## amorphous Si2N2O, one He atom, at one cell's lowest site, centred 3.08 Å from the nearest atom of the undisturbed glass, closest contact He to O 3.08 Å
PBE0-D3(BJ) on r2SCAN+rVV10 geometries results
remark: not checked against measurements; a learned potential made the glass
solution energy (from the free gas, negative if bound): -0.06 eV